Simulation summary

ωB97M-V/SMD//B3LYP-D4 run on aqueous cleavage of the B-N bond of B(OH)2-NHBH2 (a cluster model of boron nitride) by water (helped by H3PO4), 3 further explicit waters, etchant at 1 mol/L, associative path (remark: this method missed its lab check; in ωB97M-V/SMD it lies below a neighboring minimum, so is no barrier from that side) finished: Gibbs energy ΔG of the B–N bond-breaking transition state TS3 at 25 °C referenced to infinitely separated reactants = 56.3 kJ/mol
HSE06 run on cubic diamond (carbon), Zn_C center finished: nearest-neighbour distance d_NN of Zn (neighbour: C), charge -2 = 1.79 Å, Zn off-site displacement, q = -2 = 0.00 Å
PW6B95-D3(BJ)//ωB97X-D3(BJ) run on gas-phase reaction HCl + SiH(OSiH3)3 → H2 + SiCl(OSiH3)3, second reactant: a molecular model of a hydride; surface modeled: silica (remark: not checked against measurements) finished: Δ_rH(298 K) = -91.5 kJ/mol
RPBE ΔSCF on r2SCAN+rVV10 geometries run on clean Al(111) surface, C atom (in C2H6Ga; bonded to 3 H and Ga; one of 2 alike) of reacted GaMe3 (split into C2H6Ga (on Al) and CH3 (on Al)), coverage 0.91 per nm² (remark: not checked against measurements; other products may be lower) finished: work-function-corrected C 1s BE shift (adsorbate-free surface Φ added) relative to C coordinated to 3 H and one Ga in trimethylgallium (TMG) vapor = -2.12 eV